Simulation summary

- alpha-quartz GeO2 in P3121, Si on Ge's site next to interstitial H: hybrid DFT (HSE06) (remark: the host may rearrange around Si_Ge–H_i(-1); shallow levels aren't counted) most negative stable charge state -1 e